one Co atom adsorbed on the Cu(111) slab with an applied equibiaxial tensile strain of 1.5% was studied in transition-state theory on RPBE with r²SCAN+rVV10's prefactor (remark: not checked against measurements; only a scale, as the barrier is under 3 kT), where its rate per path of hopping in the easiest direction (25 °C) equals 3.5e+11 s⁻¹, its rate per path of hopping in the easiest direction (100 °C) equals 5e+11 s⁻¹, its rate per path of hopping in the easiest direction (250 °C) equals 7.6e+11 s⁻¹ and its rate per path of hopping in the easiest direction (400 °C) equals 9.6e+11 s⁻¹.